Computed values

optB88-vdW//rev-vdW-DF2 predicts that H atom transfer from adsorbed AlH(CH3)Cl to the Al-terminated RuAl(100) surface, leaving Al(CH3)Cl* (remark: this method puts whole depositions too far uphill) has a surface reaction energy ΔE, each adsorbate in its own cell of 0.75 eV.